DFT results

| crystal | method | remark | barrier to pass through the sheet from where it lands [eV] |
|---|---|---|---|
| one Ga atom on free-standing monolayer 1H-MoS2 with Nb in place of one Mo | rev-vdW-DF2 on r2SCAN+rVV10 geometries | not checked against measurements | 6.41 |
| single Pd adatom on free-standing graphene with a divacancy whose reconstruction gives three five-membered and three seven-membered rings | RPBE on r2SCAN+rVV10 geometries | not checked against measurements | 5.15 |